Calculated properties

Formula, Case, Functional, Remark, Result
rutile TiO2 supercell (8 formula units) containing 1 oxygen vacancy and 2 Al substituting for Ti, "most energetically favorable configuration examined, (001) film with -2% biaxial misfit strain, symmetry Cm, ideal rutile parent-cell axes a ≤ b, constant-strain monodomain response at 0 K", PBEsol, the same calculation in r2SCAN+rVV10 missed its lab check; undoped rutile TiO2 comes out much too soft, mean static permittivity 45.0; static permittivity normal to the film 71.7; static permittivity along a 31.6; static permittivity along b 31.6; static permittivity along c 71.7
monoclinic (P21/c) HfO2 with Al on 6.25% of the cation sites and compensating vacancies on 1.56% of the O sites, "clamped to the polar phase's (001) plane at 0% biaxial strain, in its own lowest orientation, one quasi-random Hf30Al2O63 cell", r2SCAN, not checked against measurements, "mean static permittivity (at fixed strain) 17.4; static permittivity normal to the film (at fixed strain, with its long axis along the film's normal and its twofold axis in the film's plane) 14.9; mean optical permittivity 4.47; lowest principal static permittivity (at fixed strain) 14.6; middle principal static permittivity (at fixed strain) 18.4; highest principal static permittivity (at fixed strain) 19.2"
"lutetium and tantalum co-doped Hf0.5Zr0.5O2, monoclinic P21/c polymorph, 6.25% and 6.25% of cation sites respectively", "fully relaxed, single Hf14Zr14Lu2Ta2O64 SQS", HSE06, -, mean static permittivity (at fixed strain) 18.5; lowest principal static permittivity (at fixed strain) 15.4; middle principal static permittivity (at fixed strain) 19.1; highest principal static permittivity (at fixed strain) 20.9
polar orthorhombic (Pca21) Hf0.5Zr0.5O2 with uncompensated vacancies on 4.69% of the O sites, "stress-free, one quasi-random Hf16Zr16O61 cell", HSE06, not checked against measurements, mean static permittivity (at fixed strain) 22.6; mean optical permittivity 5.08; static permittivity along the long axis a (at fixed strain) 19.9; static permittivity along b (at fixed strain) 24.2; static permittivity along the polar axis c (at fixed strain) 23.7
Pca2₁ Hf0.5Zr0.5O2, "(011) film, 0% biaxial strain, one Hf16Zr16O64 SQS", r2SCAN, not checked against measurements, mean static permittivity (at fixed strain) 23.6; static permittivity normal to the film (at fixed strain) 25.2; mean optical permittivity 4.88; static permittivity along the long axis a (at fixed strain) 20.5; static permittivity along b (at fixed strain) 25.8; static permittivity along the polar axis c (at fixed strain) 24.6
aluminum-doped tetragonal Hf0.5Zr0.5O2 (space group P42/nmc) with Al on 6.25% of its cation sites and compensating vacancies on 1.56% of its O sites, "film constrained in plane to the (111) net of the polar phase, biaxially strained by +3%, own lowest-energy orientation, alloy modeled by one Hf15Zr15Al2O63 SQS", PBEsol, "the same calculation in r2SCAN+rVV10 missed its lab check; the tetragonal cell is distorted, and is tetragonal only on average", "mean static permittivity (at fixed strain) 37.8; static permittivity normal to the film (at fixed strain, with its fourfold axis at about 55° to the film's normal) 29.2; lowest principal static permittivity (at fixed strain) 19.6; middle principal static permittivity (at fixed strain) 34.7; highest principal static permittivity (at fixed strain) 59.2"
tetragonal (P42/nmc) HfO2 with Gd on 12.5% of the cation sites and compensating vacancies on 3.12% of the O sites, "clamped to the polar phase's (001) plane at +2% biaxial strain, in its own lowest orientation, one quasi-random Hf28Gd4O62 cell", LDA, "the same calculation in r2SCAN+rVV10 missed its lab check; the tetragonal cell is distorted, and is tetragonal only on average", "mean static permittivity (at fixed strain) 23.1; static permittivity normal to the film (at fixed strain, with its fourfold axis in the film's plane) 24.7; lowest principal static permittivity (at fixed strain) 18.9; middle principal static permittivity (at fixed strain) 23.3; highest principal static permittivity (at fixed strain) 27.1"
HfO2:Er (6.25 cat%) in the monoclinic P21/c phase with compensating V_O on 1.56% of sites, "film constrained in plane to the (111) net of the polar phase, biaxially strained by -2%, own lowest-energy orientation, alloy modeled by one Hf30Er2O63 SQS", PBEsol, not checked against measurements; the monoclinic phase is strongly distorted, "mean static permittivity (at fixed strain) 21.6; static permittivity normal to the film (at fixed strain, with its long axis at about 55° to the film's normal, its twofold axis at about 55° to the film's normal and the normal within its acute angle) 21.9; mean optical permittivity 4.90; lowest principal static permittivity (at fixed strain) 17.0; middle principal static permittivity (at fixed strain) 21.0; highest principal static permittivity (at fixed strain) 26.8"
polar Pca2₁ phase of ZrO2 with 12.5 cat.% La and compensating vacancies on 3.12% of O sites, "(001) film, 0% biaxial strain, one Zr28La4O62 SQS", r²SCAN+rVV10, not checked against measurements; the polar phase is strongly distorted, mean static permittivity (at fixed strain) 29.6; static permittivity normal to the film (at fixed strain) 34.7; mean optical permittivity 4.94; static permittivity along the long axis a (at fixed strain) 23.8; static permittivity along b (at fixed strain) 30.4; static permittivity along the polar axis c (at fixed strain) 34.7
r-TiO2 (rutile phase), "monodomain epitaxial (001) film, misfit strain +1%, P42/mnm symmetry, a ≤ b in the ideal rutile setting, at 0 K and constant strain", LDA, the same calculation in r2SCAN+rVV10 missed its lab check; undoped rutile TiO2 comes out much too soft, mean static permittivity 365; static permittivity normal to the film 520; static permittivity along a 289; static permittivity along b 289; static permittivity along c 520
monoclinic Hf0.5Zr0.5O2 of space group P21/c doped with Y at a 6.25% cation-site fraction and F at a 3.12% anion-site fraction, "fully relaxed, single Hf15Zr15Y2O62F2 SQS", HSE06, -, mean static permittivity (at fixed strain) 17.8; lowest principal static permittivity (at fixed strain) 15.3; middle principal static permittivity (at fixed strain) 18.2; highest principal static permittivity (at fixed strain) 19.9
tetragonal (P42/nmc) phase of Hf0.5Zr0.5O2 with cation-site V on 12.5% of cation sites and anion-site N on 6.25% of anion sites, "fully relaxed, single Hf14Zr14V4O60N4 SQS", PBEsol, "the same calculation in r2SCAN+rVV10 missed its lab check; the tetragonal cell is distorted, and is tetragonal only on average", mean static permittivity (at fixed strain) 38.8; lowest principal static permittivity (at fixed strain) 22.0; middle principal static permittivity (at fixed strain) 43.1; highest principal static permittivity (at fixed strain) 51.2
monoclinic (P21/c) ZrO2 with Al on 12.5% of the cation sites and W on 6.25% of the cation sites, "stress-free, one quasi-random Zr26Al4W2O64 cell", HSE06, -, mean static permittivity (at fixed strain) 21.6; lowest principal static permittivity (at fixed strain) 16.2; middle principal static permittivity (at fixed strain) 20.6; highest principal static permittivity (at fixed strain) 27.9
polar orthorhombic (Pca21) HfO2 with In on 6.25% of the cation sites and Nb on 6.25% of the cation sites, "fully relaxed, single Hf28In2Nb2O64 SQS", r²SCAN+rVV10, -, mean static permittivity (at fixed strain) 21.8; static permittivity along the long axis a (at fixed strain) 19.4; static permittivity along b (at fixed strain) 23.7; static permittivity along the polar axis c (at fixed strain) 22.3
rutile TiO2 supercell (16 formula units) containing 1 interstitial H plus 1 N substituting for O, "lowest-energy config. found, zero-stress cell, s.g. Cm, ideal-rutile axes a ≤ b, monodomain, const. strain, 0 K", LDA, the same calculation in r2SCAN+rVV10 missed its lab check; the rutile cell can't hold a distortion that may lower it; undoped rutile TiO2 comes out much too soft, mean static permittivity 182; static permittivity along a 130; static permittivity along b 161; static permittivity along c 256
tetragonal (P42/nmc) ZrO2 with Sr on 3.12% of the cation sites and compensating vacancies on 1.56% of the O sites, "clamped to the polar phase's (111) plane at +1% biaxial strain, in its own lowest orientation, one quasi-random Zr31SrO63 cell", LDA, the same calculation in r2SCAN+rVV10 missed its lab check, "mean static permittivity (at fixed strain) 44.5; static permittivity normal to the film (at fixed strain, with its fourfold axis at about 55° to the film's normal) 34.5; lowest principal static permittivity (at fixed strain) 22.1; middle principal static permittivity (at fixed strain) 44.0; highest principal static permittivity (at fixed strain) 67.5"
"La,Si-codoped polar orthorhombic (Pca2_1) ZrO2 with La on 12.5% and Si on 6.25% of the cation sites and compensating vacancies on 3.12% of the O sites", "fully relaxed, single Zr26La4Si2O62 SQS", LDA, the polar phase is strongly distorted; linear only in small fields, mean static permittivity (at fixed strain) 35.6; static permittivity along the long axis a (at fixed strain) 23.0; static permittivity along b (at fixed strain) 33.2; static permittivity along the polar axis c (at fixed strain) 50.6
"ferroelectric orthorhombic phase of HfO2 with 12.5% Ce on cation sites, the dopants filling neighbouring cation layers perpendicular to [100] one after another", "relaxed lattice, Hf28Ce4O64 simulation cell", r2SCAN, -, mean static permittivity (at fixed strain) 24.2; static permittivity along the long axis a (at fixed strain) 21.1; static permittivity along b (at fixed strain) 26.0; static permittivity along the polar axis c (at fixed strain) 25.6
perovskite SrZrO3, "(110) film at -2% biaxial strain, space group Pnma, pseudocubic axes a ≤ b, single domain at 0 K and fixed strain", LDA, not checked against measurements, mean static permittivity 28.7; static permittivity normal to the film 31.9; static permittivity along a 30.0; static permittivity along b 30.0; static permittivity along c 26.1
HfO2:Mg (3.12 cat%) in the monoclinic P21/c phase with compensating V_O on 1.56% of sites, "film constrained in plane to the (001) net of the polar phase, biaxially strained by -3%, own lowest-energy orientation, alloy modeled by one Hf31MgO63 SQS", LDA, not checked against measurements, "mean static permittivity (at fixed strain) 16.2; static permittivity normal to the film (at fixed strain, with its long axis along the film's normal and its twofold axis in the film's plane) 14.1; mean optical permittivity 4.97; lowest principal static permittivity (at fixed strain) 13.8; middle principal static permittivity (at fixed strain) 16.9; highest principal static permittivity (at fixed strain) 18.0"
polar orthorhombic (Pca21) HfO2 with Nd on 6.25% of the cation sites and compensating vacancies on 1.56% of the O sites, "(001) film at +2% biaxial strain, one quasi-random Hf30Nd2O63 cell", PBEsol, not checked against measurements, mean static permittivity (at fixed strain) 25.6; static permittivity normal to the film (at fixed strain) 26.0; mean optical permittivity 5.08; static permittivity along the long axis a (at fixed strain) 21.9; static permittivity along b (at fixed strain) 28.9; static permittivity along the polar axis c (at fixed strain) 26.0
"TiO2 (rutile phase, 8-f.u. supercell, 1 Ti replaced with Zr)", "film orientation (110), coherent with MoO2 substrate, space group Cm (No. 8), ideal rutile basis with a ≤ b, single domain, temperature 0 K, constant strain", LDA, "the same calculation in r2SCAN+rVV10 missed its lab check; for one orientation of the dopants; the cell is polar, so this may be a frozen ferroelectric's response; undoped rutile TiO2 comes out much too soft", mean static permittivity 58.6; static permittivity normal to the film 68.8; static permittivity along a 50.6; static permittivity along b 50.6; static permittivity along c 74.7
polar Pca2₁ phase of Hf0.5Zr0.5O2 with 6.25 cat.% Y and compensating vacancies on 1.56% of O sites, "(001) film, +2% biaxial strain, one Hf15Zr15Y2O63 SQS", PBEsol, not checked against measurements, mean static permittivity (at fixed strain) 26.6; static permittivity normal to the film (at fixed strain) 27.4; mean optical permittivity 5.23; static permittivity along the long axis a (at fixed strain) 22.5; static permittivity along b (at fixed strain) 30.0; static permittivity along the polar axis c (at fixed strain) 27.4
"titanium-doped tetragonal-phase HfO2 (P42/nmc), doping level 6.25% of cation sites", "film constrained in plane to the (001) net of the polar phase, biaxially strained by -3%, own lowest-energy orientation, alloy modeled by one Hf30Ti2O64 SQS", r²SCAN+rVV10, "this method missed its lab check; the tetragonal cell is distorted, and is tetragonal only on average", "mean static permittivity (at fixed strain) 31.8; static permittivity normal to the film (at fixed strain, with its fourfold axis along the film's normal) 17.8; lowest principal static permittivity (at fixed strain) 17.7; middle principal static permittivity (at fixed strain) 33.0; highest principal static permittivity (at fixed strain) 44.8"